silver iron gallium oxide Ag2FeGaO4 [P-3m1]
functional: r2SCAN+U
energy above the ground-state hull: 2 meV per atom
theoretical density: 6.89 g cm⁻³

magnesium zirconium nickel antimonide MgZrNi2Sb2 [I-42d]
functional: r2SCAN shifted to the HSE06 gap
refractive index for 589 nm light polarised normal to the c axis: 4.53
real part of the refractive index for E ∥ c at 589 nm: 3.96